DFT results

With HSE06-D3(BJ)//r2SCAN+rVV10, we obtain for the etch step (*O)3Si(NH2) + HF(g) + H2O(g) → (*O)2SiF(NH2) + *OH + H2O(g) (HF breaking the Si-O back bond, with H2O as the proton's relay) on (101) surface of α-cristobalite SiO2 with a single-silanol density of 4.9 nm⁻² (1.63 nm² surface cell) (remark: r2SCAN+rVV10 missed its lab check on barriers) an intrinsic activation barrier (referenced to the adsorbed reactants) of 1.17 eV, an energy of the transition state with respect to the infinitely separated reactants of -0.10 eV and an energy barrier for the back reaction from the adsorbed product complex of 0.08 eV.
Calculations on the etch step H2O2(g) → H2O (near the surface, with no covalent bond to it) + O (on the site's own Si and its neighbour Ge), with the surface's Si-Ge (the named bond) parted (the first reaction of H2O2 near the Si-Ge dimer bond of (*Ge)2(*GeH)SiH; Ge in place of three of the site's Si neighbours) on (2×1) Si(100) with H on every dimer atom, one each (1.18 nm² surface cell) with r2SCAN+rVV10 (remark: this method missed its lab check on barriers; another bond may react more easily) yield a ΔE‡ relative to the adsorbed state of 0.68 eV, an ETS − E_separated reactants of 0.44 eV, a barrier height for the reverse reaction of 5.17 eV and an overall activation barrier (maximum energy increase from any state to a subsequent one) of 0.68 eV.
Calculations on the reaction SiMe3(NHSiMe3) → SiMe3* + NHSiMe3* (SiMe3(NHSiMe3) = hexamethyldisilazane) on OH-terminated amorphous HfO2 (6.7 OH nm⁻²) (1.19 nm² supercell) with ωB97M-V//r2SCAN+rVV10 (remark: r2SCAN+rVV10 missed its lab check on barriers; one patch of a glass that a learned potential made) yield a ΔE‡ (from the adsorbed state) of 1.11 eV and an energy of the transition state with respect to the separated reactants of -0.03 eV.
With RPBE//r2SCAN+rVV10, we obtain for the reaction H* + H* → H2(g) (recombinative desorption) at two neighbouring atoms of a step's edge (Si-H and Si-H) on hydrogen-covered (000-1) face of 4H-SiC with bilayer-high surface steps (2.62 nm² surface cell) (remark: r2SCAN+rVV10 missed its lab check on barriers; a spin crossing wasn't calculated) an activation energy Ea of 2.91 eV, a reverse barrier height with respect to the products in their adsorbed state of 0.10 eV and an overall energy barrier including desorption (largest rise from any state to a later one) of 2.91 eV.
With RPBE//r2SCAN+rVV10, we obtain for the etch step (*Ge)GeF3 + HF(g) → *GeH + GeF4(g) (HF breaking the last Ge-Ge back bond; once the site has reacted with 2 HF) on (2×1) Ge(100) with one hydrogen atom chemisorbed on each atom of the surface dimers (1.28 nm² surface cell) (remark: r2SCAN+rVV10 missed its lab check on barriers; a lower path may exist) an intrinsic activation barrier (referenced to the adsorbed reactants) of 2.20 eV and an energy of the transition state with respect to the infinitely separated reactants of 2.08 eV.
With RPBE//r2SCAN+rVV10, we obtain for the reaction Cl* + H* → HCl(g) (recombinative desorption) at the two atoms of one dimer (Si-Cl and Sn-H) on otherwise hydrogen-covered silicon (001)-(2×1) surface (2.36 nm² surface cell) (remark: r2SCAN+rVV10 missed its lab check on barriers) an activation energy Ea of 1.78 eV, a reverse barrier height with respect to the products in their adsorbed state of 0.09 eV and an overall energy barrier including desorption (largest rise from any state to a later one) of 1.78 eV.
With r2SCAN+rVV10, we obtain for the etch step (*N)3Si(NH2) + H2O(g) → (*N)3Si(OH) + NH3(g) (H2O replacing NH2) on amorphous Si3N4 with 4.3 NH2 and 4.3 NH per nm² (at the Si that starts bonded to N at 1.73, N at 1.73, N at 1.79 and N at 1.79 Å, whose 1.73 Å bond breaks, 1.16 nm² cell) (remark: this method missed its lab check on barriers; its edge-sharing tetrahedra may be unusually reactive; one patch of a glass that a learned potential made; one site of one small amorphous model; the surface is metastable, as it has a lower form) an intrinsic activation barrier (referenced to the adsorbed reactants) of 1.38 eV, an energy of the transition state with respect to the infinitely separated reactants of 0.61 eV and an energy barrier for the back reaction from the adsorbed product complex of 1.51 eV.
Calculations on the etch step (*Ge)2GeCl2 + Cl2(g) → (*Ge)GeCl3 + *GeCl (Cl2 breaking the Ge-Ge back bond; once the site has reacted with 1 Cl2) on Si0.5Ge0.5(100)-(2×1), with one Cl on each dimer atom (at a site where one Ge atom starts bonded to Cl at 2.14, Cl at 2.25, Ge at 2.43, Ge at 2.53 Å, 1.22 nm² cell) with ωB97M-V//r2SCAN+rVV10 (remark: r2SCAN+rVV10 missed its lab check on barriers; a lower path may exist; includes the strain of a crowded layer; one random arrangement of the alloy) yield a ΔE‡ relative to the adsorbed state of 0.48 eV, an ETS − E_separated reactants of 0.29 eV, a barrier height for the reverse reaction of 2.72 eV and an overall activation barrier (maximum energy increase from any state to a subsequent one) of 0.48 eV.
With r2SCAN+rVV10, we obtain for the reaction O-H* + Hf(OiPr)4 → O-Hf(OiPr)3* + iPrOH (Hf(OiPr)4 = tetraisopropoxohafnium) on wurtzite CoO(0001) with 5.7 bridging OH per nm² (a model of cobalt's native oxide) (1.40 nm² cell) (remark: this method missed its lab check on barriers; includes a rearrangement of the surface) a ΔE‡ (from the adsorbed state) of 0.50 eV.
With optB88-vdW//r2SCAN+rVV10, we obtain for the reaction MoCl5 → MoCl4* + Cl* at a full inhibitor layer of acetic acid (bound by AcOH → C2H3O2* + ½ H2; 6.7 per nm²) on bare Cu(111) slab (1.48 nm² supercell) (remark: not checked against measurements; the adsorbed precursor is ionized, so this holds only at about one per cell; the inhibitors move aside, over an unknown barrier) a ΔE‡ (from the adsorbed state) of 1.39 eV.
Calculations on the reaction Ru(dmbd)(CO)3 → Ru(dmbd)(CO)2* + CO* (Ru(dmbd)(CO)3 = tricarbonyl(2,3-dimethylbutadiene)ruthenium) at a full inhibitor layer of 3-hexyne (bound by hexyne → C6H9* + ½ H2; 2.8 per nm²) on clean TiN(100) surface (1.78 nm² supercell) with optB88-vdW//r2SCAN+rVV10 (remark: not checked against measurements; an unconfirmed saddle; its electronic state is in doubt) yield a ΔE‡ (from the adsorbed state) of 2.24 eV.
Calculations on the reaction Ga(C2H5)3(g) + H* → Ga(C2H5)2* + C2H6(g) (exchange with a surface group; the molecule's C atom bonds to the surface group's H atom, and the rest of the molecule stays on the surface) at a surface N atom on AlN(000-1) surface with hydrogen adatoms (0.75 ML H coverage, 1.00 nm² surface cell) with ωB97M-V//r2SCAN+rVV10 (remark: not checked against measurements) yield a transition-state energy relative to the adsorbed state of 1.42 eV, an ETS − E(separated reactants) of -0.49 eV and a reverse barrier height with respect to the products in their adsorbed state of 1.05 eV.